Computed values

Crystal  Space group  Case  Method  Remark  Result
intermetallic Ti4Ir5Ni  P4/mmm  -  PBE  -  density ρ 13.70 g/cm3; mean nearest-neighbour distance 2.643 Å; lattice constant a 3.186 Å; cell length c 14.47 Å; average distance from the Ir site to its first coordination shell 2.831 Å
WVS2Te2  P3m1  +4.5% equibiaxial strain in (0001), other strain components zero  r2SCAN+rVV10  -  density of states at the Fermi level 0.190 states/eV per atom; near-EF spin polarization 76.00 %; maximum spin magnetic moment on a single atom 1.112 μ_B
PbSi3C2Ge2  Amm2  -  PET-OMat-S (machine-learned potential)  without LO-TO splitting  highest phonon wavenumber at q = 0 (without LO–TO splitting) 781 cm⁻¹
BiSbSe2Te  R3m  -  LDA  -  arithmetic mean of the Voigt and Reuss shear moduli 28.45 GPa; E_Hill 71.02 GPa; stiffness matrix element C11 93.17 GPa; stiffness matrix element C12 27.68 GPa; stiffness matrix element C13 31.96 GPa
intermetallic NbFeCo3Cu3  P-4m2  -  PBEsol  -  density of states within about 0.2 eV of the Fermi energy 0.605 states/eV per atom; near-EF spin polarization -61.46 %; maximum spin magnetic moment on a single atom 2.794 μ_B
Cd3Al2Sn3C2 (cadmium aluminum tin carbide)  P-6m2  at p = 3 GPa  r2SCAN  -  density of states within about 0.2 eV of the Fermi energy 0.398 states/eV per atom
SnGeO4  Cmmm  -  PW91  -  calculated E_gap 0.6 eV
LiBiSn2O6 (lithium bismuth tin oxide)  P4/mmm  -  HSE06@PBE  -  calculated Eg^dir 4.259 eV
TaMo3S5Se3  Pm  +1.5% uniaxial strain along [001]  PBE+D3(BJ)  -  largest S–ligand distance in the first coordination shell 2.439 Å; mean strain normal to the load axis -0.062 %
La2PtAgGe2 (lanthanum platinum silver germanide)  P-6m2  -  PET-OMAD-S (machine-learned potential)  without LO-TO splitting  highest phonon wavenumber at q = 0 (without LO–TO splitting) 198 cm⁻¹
Zn3As2S2Cl8  C2/m  at p = 1 GPa  HSE06@PBE  -  calculated Eg^dir 3.615 eV
intermetallic MnFeCo3Ni3  R-3m  -  MEAM (force field)  -  mean atomic volume 11 Å3/atom
Pt2Mo-type VNi2  Immm  uniaxial [100] strain of +2%, laterally clamped  WC  -  density of states within about 0.2 eV of the Fermi energy 0.911 states/eV per atom; Fermi-surface average of vF 3.268 10⁵ m/s
antiperovskite Co3SnC  -  +2.4% biaxial strain parallel to (001)  PET-OMat-S (machine-learned potential)  -  energy difference ΔE with respect to the unstrained lattice 12.53 meV/atom; mean in-plane stress σ∥ (positive = tensile) 7.207 GPa
Mn4Se3Te  Pmm2  -  PBE  -  lattice constant a 3.856 Å; unit-cell parameter b 6.229 Å; cell length c 6.687 Å; density ρ 6.040 g/cm3; mean nearest-neighbour distance 2.674 Å; d_min(Mn–first shell) 2.636 Å
In2Ga3ScN6 (indium gallium scandium nitride)  P3m1  -  PET-OMAD-S (machine-learned potential)  -  stiffness matrix element C44 54.79 GPa; Poisson's ratio from the Hill-averaged bulk and shear moduli 0.312; polycrystalline longitudinal sound velocity 6.348 km s⁻¹; aggregate shear-wave velocity VS 3.318 km s⁻¹; θD from elastic constants 467.4 K